Computed values

When Mg-doped wurtzite ZnO with Mg on 50% of cation sites, confined to alternate (0001) planes (Zn24Mg24O48 cell at zero stress, uniform ferroelectric switching through the h-BN-like structure) is calculated with PBEsol (remark: the same calculation in r2SCAN+rVV10 missed its lab check; real films switch at far lower fields), the homogeneous-switching coercive field from the path's steepest slope, forward is 10.0 MV/cm and the intrinsic Ec from the steepest slope of the path (backward) is 10.0 MV/cm.
We ran ωB97M-V//PBE0-D3(BJ) on the gas-phase reaction HfCl3I → HfCl2I + Cl (remark: not checked against measurements) and found that its enthalpy of bond dissociation at 298 K is 502.3 kJ/mol, its ΔG_rxn at 298 K and 1 bar is 460 kJ/mol, its ΔG_rxn at 500 K and 1 bar is 431 kJ/mol and its ΔG_rxn at 700 K and 1 bar is 402 kJ/mol.